Simulation summary

Compound & Symmetry & Case & measured & Functional & Remark & Result \\
\hline
NbRhGe & F-43m & - & - & GGA-PBEsol & doubtful & mean electronic dielectric constant ε$_{∞}$ 22.83; orientationally averaged refractive index in the long-wavelength limit 4.778 \\
YVO4 & I41/amd & - & optical gap 4.0 eV (approximate absorption edge) & HSE12 & - & calculated E$_{gap}$ 5.0 eV \\
AlAs$_{2}$Ga$_{4}$P$_{3}$ & Imm2 & - & - & MACE-MPA-0 (machine-learned potential) & - & G$_{VRH}$ 41.32 GPa; E$_{VRH}$ 105.7 GPa; Poisson's ratio from the Hill-averaged bulk and shear moduli 0.279; Vickers hardness (empirical model) 6.240 GPa; longitudinal sound speed in the polycrystalline material 5.691 km/s; aggregate shear-wave velocity V$_{S}$ 3.151 km/s \\
AtH$_{2}$Na$_{3}$ & I4/mmm & -1% biaxial strain in the (001) plane & - & GGA-PBEsol & - & low-frequency dielectric constant 10 \\
InKS & Cmcm & - & - & HSE & - & ΔE$_{f}$ -0.9 eV/atom \\
Cl$_{3}$Cu & C2/m & - & - & PBE0 & not the ground state & maximum local spin moment 0.828 Bohr magnetons \\
Sc3Zn2Ga & P-3m1 & - & - & AM05 & - & N(E) within ~0.2 eV of E$_{F}$ 0.801 states/eV per atom \\
W2Cr3Mo & Amm2 & - & - & r²SCAN+rVV10 & - & volume 14 Å³/atom \\